Computed values

RbNa2Au3Bi2 [R-3m, No. 166], substitutional Cs impurity at the Rb site (Cs_{Rb}), 1 of 4 replaced by vdW-DF (remark: doubtful: it includes the strain energy of another functional's geometry) => substitution energy -0.08 eV
TaMo2SeS5 [Cm, No. 8] by rev-vdW-DF2 => cell volume per atom 18.6 Å³ per atom
(001)-oriented scheelite-type NaReO4 surface, slab thickness = 8.7 Å by DFT-r2SCAN => mean NN distance 1.863 Å, distance between the top and bottom atomic planes of the slab 7.824 Å, closest atom–atom distance 1.731 Å
(11-20)-oriented BaRhAg2In4 surface [R-3m, No. 166], slab thickness = 9.2 Å by DFT-r2SCAN => electronic DOS in a window of about ±0.2 eV centered on the Fermi energy 0.502 states/eV per atom